fluorinated rutile SnO2(110) surface (4.7 terminal and 4.7 bridging F per nm²) after adsorption of 4.7 HF per nm², reaction HF(g) → HF(surface, split or whole), A = 1.29 nm² per surface cell
functional: RPBE//r²SCAN+rVV10
remark: not checked against measurements; a rebuilt layer, which a real surface needn't reach; sensitive to the slab's thickness
average reaction energy from zero to this coverage: -0.27 eV
average reaction energy from 3.1 per nm² to this coverage: -0.21 eV

O-substituted TiN(100) (5.6 N per nm² replaced, starting from the bare surface), reaction N(surface) + 1/2 O2(g) → O(surface) + 1/2 N2(g), A = 0.71 nm² per surface cell
functional: rev-vdW-DF2//r²SCAN+rVV10
remark: not checked against measurements
average reaction energy from zero to this coverage: -2.01 eV